{"compound": "a regular Si-Si bond with added 2 H near the interface of SiO2 on Si(001) (model 2)", "system": "1.9 Å into the Si from interface 1", "method": "HISS", "remark": "one site in one model; shallow levels aren't counted; the defect moves or rebonds away from this site", "stable charge state throughout the Si band gap [e]": 0.00}
{"compound": "complex of F with a Si dangling bond (three Si neighbors) in the vicinity of the Si(001)/HfO2 interface", "system": "0.7 Å into the Si from interface 2, the lower (001) face of Si against HfO2", "method": "r2SCAN meta-GGA", "remark": "one site in one model; shallow levels aren't counted; a lower structure may be missing; the passivant also bonds to other atoms", "stable charge state throughout the Si band gap [e]": 0.00}
{"compound": "an O vacancy near the interface of Si4O5N2 on Si(001)", "system": "1.3 Å into the amorphous Si4O5N2 from interface 2, at a site bonded to 2 Si", "method": "HISS", "remark": "one site in one model; shallow levels aren't counted", "stable charge state throughout the Si band gap [e]": 0.00}
{"compound": "an O vacancy near the interface of La-doped HfO2/SiO2 on Si(001)", "system": "0.2 Å into the amorphous HfO2 from interface 2, the first interface of SiO2 with HfO2", "method": "HISS", "remark": "one site in one model; shallow levels aren't counted; includes a wider rearrangement of the stack; a lower structure may be missing", "stable charge state throughout the Si band gap [e]": 2}